amorphous TiO₂ with 4.1 OH per 100 Å² of surface, bis(tert-butylimido)bis(dimethylamido)molybdenum adsorbed, 1.46 nm² cell / ωB97M-V//r2SCAN+rVV10 (remark: not checked against measurements; one patch of a glass that a learned potential made) / energy of molecular adsorption, with negative values meaning bound: -2.00 eV